DFT-HSE06 predicts that a neutral P-on-Se antisite (site 2 of 2) in Y6GeP2Se3 [P-1] (36-atom cell, from the pure elements) (remark: doubtful: it includes the strain energy of another functional's geometry) has a formation energy of 0.46 eV. r2SCAN+SOC gives a neutral V_Zr center in Sc2ZrAl5 [I4/mmm] (32-atom host supercell, chemical potentials taken from the elemental phases) (remark: doubtful: it includes the strain energy of another functional's geometry) a formation energy of 3.04 eV. DFT-r2SCAN gives a neutral O vacancy (next to 1 Ge and 2 Si) in GeSiO4 [P-421m] (24-atom cell, from the pure elements) a formation energy of 5.59 eV. r2SCAN+SOC predicts that a neutral V_Ga center (site 2 of 5) in InGa5N5Sb [P3m1] (36-atom host supercell, chemical potentials taken from the elemental phases) (remark: doubtful: it includes the strain energy of another functional's geometry) has a formation energy of 1.14 eV. r2SCAN+SOC predicts that a neutral v_Nb center (site 3 of 3) in Nb3WV2C6 [Pm] (24-atom host supercell, chemical potentials taken from the elemental phases) (remark: doubtful: it includes the strain energy of another functional's geometry) has a formation energy of 4.10 eV. DFT-PBEsol predicts that a neutral V_Ni center (site 3 of 5) in Mn2FePdNi8 [Amm2] (24-atom host supercell, chemical potentials taken from the elemental phases) has a formation energy of 2.09 eV. DFT-HSE06 gives a neutral V_Ba center (site 2 of 2) in Ba3Fe2SnO9 [P4/mmm] (30-atom host supercell, chemical potentials taken from the elemental phases) (remark: doubtful: it includes the strain energy of another functional's geometry) a formation energy of 10.61 eV. DFT-HSE06 gives a neutral Mn_i center in MgMnTeO6 [P312] (27-atom host supercell, chemical potentials taken from the elemental phases) (remark: not the ground state; doubtful: it includes the strain energy of another functional's geometry) a formation energy of 1.56 eV. DFT-r2SCAN predicts that a neutral V_H center in K2CdAsH [P21/m] (30-atom host supercell, chemical potentials taken from the elemental phases) has a formation energy of 0.80 eV. DFT-r2SCAN gives a neutral V_Bi center (next to 2 S and 4 Te) in a sheet of Bi2Sb2STe5 (20-atom host supercell, chemical potentials taken from the elemental phases) (remark: doubtful: the cell, or its vacuum, may be too small for this result) a formation energy of 1.72 eV. DFT-r2SCAN gives a neutral Al_Cu center in LiCuAl2Se4 [I-4] (64-atom host supercell, chemical potentials taken from the elemental phases) a formation energy of 2.45 eV. PET-MAD-S 1.6 (machine-learned potential) predicts that a neutral Au vacancy in Sr2Au [Pnnm] (24-atom cell, Au-rich) has a formation energy of 1.59 eV. DFT-HSE06 gives a neutral Cu_Au center (10-fold site) in Au2Cu2Sn [I4mm] (25-atom host supercell, chemical potentials taken from the elemental phases) (remark: doubtful: it includes the strain energy of another functional's geometry) a formation energy of 0.38 eV. DFT-r2SCAN gives a neutral Zn_Sr center in SrZnOTe [P63mc] (32-atom host supercell, chemical potentials taken from the elemental phases) a formation energy of 4.44 eV. DFT-PBEsol predicts that a neutral Zr_Al center in Zr2AlC [R-3m] (28-atom host supercell, chemical potentials taken from the elemental phases) has a formation energy of 1.03 eV. SevenNet-0 (machine-learned potential) predicts that a neutral V_O center in a sheet of ReOF2 (32-atom host supercell, chemical potentials taken from the elemental phases) has a formation energy of 2.99 eV. r2SCAN+SOC predicts that a neutral Cl interstitial in Cu3AsS4 [P-43m] (32-atom cell, from the pure elements) (remark: doubtful: it includes the strain energy of another functional's geometry) has a formation energy of 1.36 eV. DFT-r2SCAN gives a neutral Mo vacancy in Mo6IrCu [Pm-3] (32-atom cell, from the pure elements) a formation energy of 2.40 eV. DFT-PBEsol gives a neutral Nb vacancy in VTa2NbC4 [R3m] (32-atom cell, from the pure elements) a formation energy of 4.96 eV. DFT (LDA) gives a neutral V_Se center (site 2 of 7) in In7GaSe7S [Pm] (32-atom host supercell, chemical potentials taken from the elemental phases) (remark: doubtful: it includes the strain energy of another functional's geometry) a formation energy of 2.48 eV. DFT-r2SCAN predicts that a neutral V_Cs center in Cs2TaBr6 [Fm-3m] (36-atom host supercell, chemical potentials taken from the elemental phases) has a formation energy of 2.66 eV. rev-vdW-DF2 predicts that a neutral Ta vacancy in TaWS2Se2 [P3m1] (24-atom cell, from the pure elements) has a formation energy of 4.09 eV. vdW-DF-C09 gives a neutral As_Ga center (site 4 of 4) in InGa4AsSb4 [Cm] (30-atom host supercell, chemical potentials taken from the elemental phases) (remark: doubtful: it includes the strain energy of another functional's geometry) a formation energy of 1.35 eV. PET-OMAD-S+D3(BJ) (machine-learned potential) gives a neutral Y_In center (site 1 of 3) in Y2Sc3In3N8 [P-4m2] (32-atom host supercell, chemical potentials taken from the elemental phases) a formation energy of -4.40 eV. r2SCAN+rVV10 predicts that a neutral Bi_i center in Bi3Sb3Se2Te7 [P1] (30-atom host supercell, chemical potentials taken from the elemental phases) has a formation energy of 1.55 eV. DFT-r2SCAN gives a neutral Hf_Ga center in Hf3Ti7Ga3Sb3 [P-62m] (32-atom host supercell, chemical potentials taken from the elemental phases) a formation energy of 2.59 eV. SOGGA gives a neutral V vacancy in K2VFCl4 [P4/mmm] (32-atom cell, from the pure elements) (remark: doubtful: it includes the strain energy of another functional's geometry) a formation energy of 4.78 eV. MACE-MPA-0 (machine-learned potential) gives a neutral V_Zn center (site 2 of 2) in Mg3Zn4O7 [Imm2] (28-atom host supercell, chemical potentials taken from the elemental phases) a formation energy of 4.76 eV. DFT-r2SCAN predicts that a neutral V_Al center (next to 6 Al, 7 Cu and 1 Zr) in ZrCu7Al5 [C2] (26-atom host supercell, chemical potentials taken from the elemental phases) has a formation energy of 2.28 eV. r2SCAN+rVV10 gives a neutral Ti_Pb center (site 2 of 3) in Pb3Zr2TiO9 [P3m1] (30-atom host supercell, chemical potentials taken from the elemental phases) (remark: doubtful: it includes the strain energy of another functional's geometry) a formation energy of -0.33 eV. DFT-r2SCAN gives a neutral Au_Pt center (next to 2 Au and 10 Pt) in Pt8Au [I4/mmm] (27-site supercell, μ_Pt at the Pt-rich limit) a formation energy of -0.20 eV. DFT-PBEsol gives a neutral C_i center in Pt3Au [R-3m] (36-site supercell, μ_Pt at the Pt-rich limit) (remark: doubtful: it relaxed to a cell whose proportions differ from the given one's by over 8%) a formation energy of 1.72 eV.